Computed values

r²SCAN+U gives TiNb2O6 [C2, no. 5] (remark: metallic, and in good metals electrons carry most of the heat) a ratio of bulk modulus to shear modulus of 2.47, a vl of 7.68 km s⁻¹, a shear wave velocity of 3.94 km s⁻¹, a mean acoustic wave velocity of 4.41 km s⁻¹, a Debye temp. of 586 K and a minimal lattice thermal conductivity (k_min) of 1.7 W/(m K). r²SCAN+rVV10 predicts that Rb7O2Br3 [I4/mmm, no. 139] has an average net Bader charge per Rb atom of 0.80 e, an average net Bader charge per O atom of -1.51 e and an average net Bader charge per Br atom of -0.85 e.